When AgPSe (space group Pnma) is calculated with r2SCAN + SOC (remark: The undoped crystal's own electrons and holes change the coefficient by 10 μV/K or more up to 10²⁰ per cm³ at 300 K, up to 10²⁰ at 600 K and up to 10²¹ at 900 K, and the second set's often at heavier doping and lower temperature too. Those values, of which some even have their sign reversed, hang on the overlap, and on giving electrons and holes the same relaxation time. r2SCAN can close a real gap. HSE06 gives these bands a gap of 0.02 eV), the intrinsic carrier concentration at 300 K is 1.5e+20 per cm³, the intrinsic carrier concentration at 600 K is 2.3e+20 per cm³ and the intrinsic carrier concentration at 900 K is 3.2e+20 per cm³.